Calculated properties

| Formula | Space group | Method | Result |
|---|---|---|---|
| Y5Bi4P | I4/m | r²SCAN+rVV10 | E$_{F}$-referenced center of mass of the occupied P 3p partial DOS -2.71 eV |
| filled skutterudite CeRu₄As₁₂ | - | r2SCAN meta-GGA | E$_{F}$-referenced center of mass of the occupied As 4s partial DOS -10.89 eV; As 4p orbital occupancy per atom 3.3; E$_{F}$-referenced center of mass of the occupied As 4p partial DOS -3.36 eV |
| P1 Se1 Y1 Zr1 | R3m, No. 160 | r2SCAN meta-GGA | E$_{F}$-referenced center of mass of the occupied Se 4p partial DOS -4.55 eV |
| Cu1 Mn1 Nb1 S4 | Imma, No. 74 | r2SCAN meta-GGA | E$_{F}$-referenced center of mass of the occupied S 3p partial DOS -3.87 eV |
| Cu2NiBS4 | I-4 | r2SCAN meta-GGA | E$_{F}$-referenced center of mass of the occupied S 3p partial DOS -4.21 eV |
| Sc4C2AsS | P-6m2 | r2SCAN meta-GGA | E$_{F}$-referenced center of mass of the occupied As 4p partial DOS -2.53 eV; S 3p orbital occupancy per atom 4.8; E$_{F}$-referenced center of mass of the occupied S 3p partial DOS -3.78 eV |
| TmNi4As2 | P42/mnm | r2SCAN meta-GGA | E$_{F}$-referenced center of mass of the occupied As 4p partial DOS -4.92 eV |
| Ag1 Bi1 In4 Se8 | R3m, No. 160 | r²SCAN+rVV10 | E$_{F}$-referenced center of mass of the occupied In 5s partial DOS -6.07 eV; In 5p orbital occupancy per atom 1.6; Se 4p orbital occupancy per atom 4.6; E$_{F}$-referenced center of mass of the occupied Se 4p partial DOS -2.48 eV |
| Se2 Te1 Y3 | P-3m1, No. 164 | r²SCAN+rVV10 | E$_{F}$-referenced center of mass of the occupied Se 4p partial DOS -5.35 eV |
| C3 Ga3 Hf2 Ti4 | C2/c, No. 15 | r2SCAN meta-GGA | E$_{F}$-referenced center of mass of the occupied Ga 4p partial DOS -2.82 eV; C 2p orbital occupancy per atom 3.3; E$_{F}$-referenced center of mass of the occupied C 2p partial DOS -3.55 eV |
| Bi6 In2 Sr5 | Pbam, No. 55 | r²SCAN+rVV10 | E$_{F}$-referenced center of mass of the occupied Bi 6p partial DOS -2.00 eV |
| As1 La4 P1 Te2 | P2/m, No. 10 | r²SCAN+rVV10 | E$_{F}$-referenced center of mass of the occupied As 4p partial DOS -2.56 eV; P 3p orbital occupancy per atom 3.8; E$_{F}$-referenced center of mass of the occupied P 3p partial DOS -2.64 eV; Te 5s orbital occupancy per atom 1.6; E$_{F}$-referenced center of mass of the occupied Te 5s partial DOS -11.86 eV; Te 5p orbital occupancy per atom 4.4 |